Computed values

An O atom (bonded to 1 In and 2 Ga; 2.91 Å from the defect) at interstitial H (charge -1; as H on metal; nearest metals Ga at 1.6 Å, Zn at 1.7 Å, In at 3.3 Å, Ga at 3.4 Å and In at 3.4 Å) in a-InGaZnO4 at a low density of 5.24 g/cm³ was studied in r2SCAN (remark: such values missed their lab check; a learned potential made the glass; usually not the lowest form at this charge), where its quadrupole coupling C_Q of ¹⁷O equals 4.83 MHz and its field-gradient asymmetry η equals 0.28.